First-principles data

[optB88-vdW] MoSeTe (Pm), two-dimensional (2D) nanosheet, 1 ML: electron affinity = 3.8 eV
[r²SCAN+rVV10] BaLa2HfO6, slab model of the (001) surface, ~9 Å thick, indexed on the ordered crystal's axes, outermost La replaced by Bi: electron affinity = 2.3 eV